Q: What does DFT (PBEsol) give for Pd3Al in Cmmm, orthorhombic (on the lattice of Ni3Al)?
A: The density of states within about 0.2 eV of the Fermi level is 0.381 states/eV per atom.

Task: estimate the HSE06 hybrid DFT result for Pt2Ni3Al5 in C2/m, monoclinic (-1.5% biaxial strain in the (001) plane).
Answer: density of states within about 0.2 eV of the Fermi level 0.275 states/eV per atom, energy relative to the unstrained cell 6.335 meV/atom and mean in-plane stress, positive in tension -5.459 GPa

Q: What does DFT-LDA give for Ti2PtTe6 in C2/m, monoclinic (at 6 GPa)?
A: The density of states within about 0.2 eV of the Fermi level is 0.602 states/eV per atom.

Q: What does LAK give for Rh2Al3 in P-3m1, trigonal?
A: The density of states within about 0.2 eV of the Fermi level is 0.549 states/eV per atom.